Calculated properties

* Cl6 F2 Ge1 Nb1 in C2/m: G0W0@r²SCAN, before the exciton calculated fundamental gap from G0W0 without electron–hole interaction 4.21 eV
* Zn2AsN3 in Cmc21: G0W0@r²SCAN, before the exciton calculated fundamental gap from G0W0 without electron–hole interaction 3.15 eV